DFT results

Compound  Theory  Remark  Allen-Feldman thermal conductivity at 300 K [W/(m K)]  Thermal diffusivity at 300 K [mm²/s]
melt-quenched amorphous Hf0.64Lu0.36O1.82  r²SCAN+rVV10  a learned potential made the glass; this method failed its lab check; its conductivities tend to be low  0.801  0.320
melt-quenched amorphous hafnium aluminum oxynitride (Al/(Hf+Al) = 0.48, N/(N+O) = 0.5)  r²SCAN+rVV10  a learned potential made the glass; this method failed its lab check; its conductivities tend to be low  0.785  0.325
amorphous Sb54Ge15Se31  r²SCAN+rVV10  a learned potential made the glass; this method failed its lab check; its conductivities tend to be low  0.161  0.121
melt-quenched amorphous Ge0.5Si0.11Se0.39  r²SCAN+rVV10  a learned potential made the glass; this method failed its lab check; its conductivities tend to be low  0.224  0.151
melt-quenched amorphous Ge0.34Te0.24Se0.42  r²SCAN+rVV10  a learned potential made the glass; this method failed its lab check; its conductivities tend to be low  0.140  0.112
melt-quenched amorphous silicon lanthanum oxynitride (La/(Si+La) = 0.06, N/(N+O) = 0.35)  r²SCAN+rVV10  a learned potential made the glass; this method failed its lab check; its conductivities tend to be low  0.967  0.529
melt-quenched amorphous In0.17Ag0.05As0.21Se0.57  r²SCAN+rVV10  a learned potential made the glass; this method failed its lab check; its conductivities tend to be low  0.180  0.125
amorphous Hf59Ge22Ta19 oxide  r²SCAN+rVV10  a learned potential made the glass; this method failed its lab check; its conductivities tend to be low  0.739  0.308
melt-quenched amorphous Ti0.92Nb0.08O2.04  r²SCAN+rVV10  a learned potential made the glass; this method failed its lab check; its conductivities tend to be low  1.20  0.452
amorphous Nb78Si15Ti7 oxide  r²SCAN+rVV10  a learned potential made the glass; the cells have voids; this method failed its lab check; its conductivities tend to be low  0.708  0.370
amorphous Al76Zr19Ti5 oxide  r²SCAN+rVV10  a learned potential made the glass; this method failed its lab check; its conductivities tend to be low  1.29  0.519
melt-quenched amorphous Si0.19Sb0.27Se0.54  r²SCAN+rVV10  a learned potential made the glass; this method failed its lab check; its conductivities tend to be low  0.126  0.103
amorphous Sn71Zn22Ga7 oxide  r²SCAN+rVV10  a learned potential made the glass; this method failed its lab check; its conductivities tend to be low  0.791  0.318
amorphous C58H28Si14 at 1.901 g/cm³  r²SCAN+rVV10  a learned potential made the glass; this method failed its lab check; its conductivities tend to be low  0.914  0.539
melt-quenched amorphous Sn0.1As0.5Sb0.07Te0.33  r²SCAN+rVV10  a learned potential made the glass; this method failed its lab check; its conductivities tend to be low  0.157  0.117
melt-quenched amorphous Si0.61P0.25Al0.14O2.055  r²SCAN+rVV10  a learned potential made the glass; the cells have voids; this method failed its lab check; its conductivities tend to be low  0.847  0.503
melt-quenched amorphous Hf0.38Ba0.37Zr0.25O1.63  r²SCAN+rVV10  a learned potential made the glass; this method failed its lab check; its conductivities tend to be low  0.598  0.289
melt-quenched amorphous Ta0.82Zr0.1Si0.08O2.41  r²SCAN+rVV10  a learned potential made the glass; this method failed its lab check; its conductivities tend to be low  0.645  0.300
amorphous Si78Al22 oxynitride with 55% N  r²SCAN+rVV10  a learned potential made the glass; this method failed its lab check; its conductivities tend to be low  1.22  0.590
melt-quenched amorphous Ca0.36B0.35Al0.29O1.32  r²SCAN+rVV10  a learned potential made the glass; this method failed its lab check; its conductivities tend to be low  0.826  0.386
melt-quenched amorphous Si0.86B0.14O1.93  r²SCAN+rVV10  a learned potential made the glass; this method failed its lab check; its conductivities tend to be low  0.876  0.541
melt-quenched amorphous As0.39Sb0.24Se0.37  r²SCAN+rVV10  a learned potential made the glass; this method failed its lab check; its conductivities tend to be low  0.160  0.115
melt-quenched amorphous silicon aluminum oxynitride (Al/(Si+Al) = 0.19, N/(N+O) = 0.48)  r²SCAN+rVV10  a learned potential made the glass; this method failed its lab check; its conductivities tend to be low  1.20  0.585
melt-quenched amorphous silicon aluminum zirconium oxynitride (Al/(Si+Al+Zr) = 0.39, Zr/(Si+Al+Zr) = 0.1, N/(N+O) = 0.39)  r²SCAN+rVV10  a learned potential made the glass; this method failed its lab check; its conductivities tend to be low  1.11  0.510
melt-quenched amorphous Ta0.71Al0.17Y0.12O2.21  r²SCAN+rVV10  a learned potential made the glass; this method failed its lab check; its conductivities tend to be low  0.685  0.313
melt-quenched amorphous La0.44Ta0.31Al0.25O1.81  r²SCAN+rVV10  a learned potential made the glass; this method failed its lab check; its conductivities tend to be low  0.703  0.315
melt-quenched amorphous In0.14Ge0.22Se0.06S0.58  r²SCAN+rVV10  a learned potential made the glass; this method failed its lab check; its conductivities tend to be low  0.213  0.149
amorphous Si60Y40 oxide  r²SCAN+rVV10  a learned potential made the glass; this method failed its lab check; its conductivities tend to be low  0.730  0.356
melt-quenched amorphous Ga0.3As0.05S0.65  r²SCAN+rVV10  a learned potential made the glass; this method failed its lab check; its conductivities tend to be low  0.250  0.160
melt-quenched amorphous Al0.67Hf0.33O1.665  r²SCAN+rVV10  a learned potential made the glass; this method failed its lab check; its conductivities tend to be low  0.985  0.396
melt-quenched amorphous Si0.72Ti0.16Al0.12O1.94  r²SCAN+rVV10  a learned potential made the glass; this method failed its lab check; its conductivities tend to be low  0.909  0.504
melt-quenched amorphous Sb0.23Se0.77  r²SCAN+rVV10  a learned potential made the glass; this method failed its lab check; its conductivities tend to be low  0.149  0.113